DFT results

## gaseous Hf(SiH3)(OMe)3, name: trimethoxo(silyl)hafnium
r²SCAN-D4//ωB97X-D3(BJ) results
remark: not checked against measurements
ionization energy without geometry relaxation: 8.38 eV
IP_ad: 7.70 eV

## gaseous SeOF2, name: difluorooxoselenium
CCSD(T)//ωB97X-D3(BJ) results
remark: not checked against measurements
ionization energy without geometry relaxation: 12.39 eV
IP_ad: 11.96 eV
vertical electron affinity (VEA): -0.05 eV
VDE (anion): 3.58 eV

## gaseous GaClBr, name: bromochlorogallium
B2GP-PLYP-D3(BJ)//ωB97X-D3(BJ) results
remark: not checked against measurements
ionization energy without geometry relaxation: 9.03 eV
IP_ad: 7.94 eV
vertical electron affinity (VEA): 2.39 eV
adiabatic electron affinity EA_ad: 3.05 eV
VDE (anion): 3.60 eV

## gaseous FeI, name: iron monoiodide
ωB97M-V//ωB97X-D3(BJ) results
remark: not checked against measurements; a ground state's spin is unsure
ionization energy without geometry relaxation: 7.62 eV
IP_ad: 7.52 eV
adiabatic electron affinity EA_ad: 1.91 eV

## gaseous ReF, name: rhenium monofluoride
ωB97M-V//ωB97X-D3(BJ) results
remark: not checked against measurements; includes a large, rough spin-orbit shift; a ground state's spin is unsure
ionization energy without geometry relaxation: 8.45 eV
IP_ad: 8.43 eV
vertical electron affinity (VEA): 0.88 eV
adiabatic electron affinity EA_ad: 1.16 eV

## gaseous SnCl2(AsH3), name: (arsine)dichlorotin
B2GP-PLYP-D3(BJ)//ωB97X-D3(BJ) results
remark: not checked against measurements
ionization energy without geometry relaxation: 9.23 eV
IP_ad: 8.77 eV
vertical electron affinity (VEA): 0.40 eV
adiabatic electron affinity EA_ad (anion fragments into a weakly bound complex): 1.32 eV
E(neutral) − E(anion) at the optimised anion geometry (weakly bound fragments): 1.79 eV

## gaseous SiF3(NHMe), name: trifluoro(methylamino)silane
CCSD(T)//ωB97X-D3(BJ) results
remark: not checked against measurements
ionization energy without geometry relaxation: 10.41 eV
IP_ad: 9.70 eV

## gaseous ScO(OH), name: hydroxooxoscandium
B2GP-PLYP-D3(BJ)//ωB97X-D3(BJ) results
remark: not checked against measurements
ionization energy without geometry relaxation: 9.72 eV
IP_ad: 8.94 eV
vertical electron affinity (VEA): 0.89 eV
adiabatic electron affinity EA_ad: 1.02 eV
VDE (anion): 1.05 eV

## gaseous SnH(OMe)3, name: hydridotrimethoxotin
B2GP-PLYP-D3(BJ)//ωB97X-D3(BJ) results
remark: not checked against measurements
ionization energy without geometry relaxation: 10.16 eV
IP_ad: 9.24 eV
adiabatic electron affinity EA_ad: 0.64 eV
VDE (anion): 2.25 eV

## gaseous AuMe(PH3), name: methyl(phosphine)gold
ωB97M-V//ωB97X-D3(BJ) results
remark: not checked against measurements
ionization energy without geometry relaxation: 8.64 eV
IP_ad: 8.33 eV

## gaseous NbFCl, name: chlorofluoroniobium
r²SCAN-D4//ωB97X-D3(BJ) results
remark: not checked against measurements
ionization energy without geometry relaxation: 8.43 eV
IP_ad: 8.16 eV
vertical electron affinity (VEA): 0.76 eV

## gaseous SnCl2(OtBu), name: (tert-butoxo)dichlorotin
r²SCAN-D4//ωB97X-D3(BJ) results
remark: not checked against measurements
ionization energy without geometry relaxation: 8.73 eV
vertical electron affinity (VEA): 2.73 eV
adiabatic electron affinity EA_ad: 3.59 eV
VDE (anion): 4.10 eV

## gaseous ZnCl(OH), name: chloro(hydroxo)zinc
CCSD(T)//ωB97X-D3(BJ) results
remark: not checked against measurements
ionization energy without geometry relaxation: 11.45 eV
IP_ad: 11.19 eV
adiabatic electron affinity EA_ad: 0.62 eV
VDE (anion): 2.09 eV

## gaseous GeH2Ph, name: dihydrido(phenyl)germanium
r²SCAN-D4//ωB97X-D3(BJ) results
remark: not checked against measurements
ionization energy without geometry relaxation: 7.53 eV
IP_ad: 6.87 eV
vertical electron affinity (VEA): 1.15 eV
adiabatic electron affinity EA_ad: 1.69 eV
VDE (anion): 2.17 eV

## gaseous HfI(NMe2), name: (dimethylamido)iodohafnium
CCSD(T)//ωB97X-D3(BJ) results
remark: not checked against measurements
ionization energy without geometry relaxation: 6.81 eV
IP_ad: 6.60 eV
adiabatic electron affinity EA_ad: 0.74 eV

## gaseous RhO, name: rhodium monoxide
ωB97M-V//ωB97X-D3(BJ) results
remark: not checked against measurements
ionization energy without geometry relaxation: 8.67 eV
IP_ad: 8.60 eV